{"compound": "InGaZnO4 in the amorphous state", "system": "O atom (bonded to 1 In and 2 Ga; 3.55 Å from the defect) at interstitial H (charge -1; as a hydroxyl; nearest metals Ga at 2.6 Å, Zn at 2.6 Å, Zn at 2.8 Å, In at 2.9 Å and In at 3.1 Å)", "method": "HSE06 on r2SCAN geometries", "remark": "such values missed their lab check; a learned potential made the glass; metals trap two of the electrons, and in HSE06 such forms are almost never as stable as charge +1", "C_Q (e²qQ/h) of ¹⁷O [MHz]": 6.22}